When the (010) CuP₄ surface (No. 14) (9.7 Å thick film) is calculated with HISS, the vacuum work function is 5.41 eV. When the (110) surface of Hf3GaN (Cmcm) (9.5 Å film) is calculated with DFT (PBEsol), the vacuum work function is 3.53 eV.